{"formula": "silicon vacancy near the interface between SiO₂ and Si₀.₅Ge₀.₅(001) strained to the Si lattice", "case": "in the Si₀.₅Ge₀.₅, 4.9 Å away from interface 1, site bonded to 2 germanium and 2 silicon atoms", "xc": "HISS", "remark": "one site in one model; a nearby site is lower; a lower state of another sort isn't counted; the same calculation in HSE06 missed its lab check", "-1/-2 CTL relative to the Si₀.₅Ge₀.₅ VBM [eV]": 0.81}